KCo₂P₂ in I4/mmm was studied in isotropic Eliashberg theory in r²SCAN, where its r2SCAN-based isotropic Migdal–Eliashberg critical temperature corrected for spin-orbit interaction where applicable equals 0.0 K.